{"compound": "AlNi", "space_group": "#221", "system": "suspended (110)-oriented film, 2.23 nm in thickness,, d = 11 ML, current parallel to [001], T = 300 K", "method": "PBEsol on rescaled r2SCAN geometries", "remark": "not checked against measurements", "ballistic conductance per width (Fermi level shifted by -0.2 eV) [G₀/nm]": 26.8, "ballistic conductance per width (Fermi level shifted by -0.1 eV) [G₀/nm]": 26.9, "ballistic conductance per width (Fermi level shifted by +0.1 eV) [G₀/nm]": 27.2, "ballistic conductance per width (Fermi level shifted by +0.2 eV) [G₀/nm]": 26.1}
{"compound": "Ir", "space_group": "#225", "system": "suspended (111)-oriented film, 1.11 nm in thickness,, slab of 5 atomic layers, ordered H adlayer (7.8 atoms/nm²) on the top surface, 300 K, transport along [10-1]", "method": "PBEsol on rescaled r2SCAN geometries", "remark": "not checked against measurements", "ballistic conductance per width [G₀/nm]": 21.3, "ballistic conductance per cross-sectional area [×10¹⁵ S/m²]": 1.49, "ratio to the bulk's ballistic conductance per area": 0.731, "ratio to the bulk's conductivity (at the same constant relaxation time)": 0.521, "ratio to the clean film's ballistic conductance (along the same crystal direction)": 0.808}